Calculated properties

## Ni solutes at the symmetric Σ11 (332)[1-10] tilt boundary in fcc Cu, 0.83 solute atoms/nm²
RPBE results
remark: the same calculation in r2SCAN missed its lab check; the solute's site lies off the boundary plane
min. E_seg, E(most stable segregation site) − E(most stable site in bulk Cu): 0.00 eV

## C diffusion along the coincidence interface of Cu(111) with N-terminated TiN(111), matched at 4:3 surface cells, rotated by 30°, TiN strained by -2.4% and -2.4%
RPBE results
remark: the same calculation in r2SCAN missed its lab check; an idealized interface
E_segr vs the solute in its ground-state site in bulk Cu (<0 = bound): -0.26 eV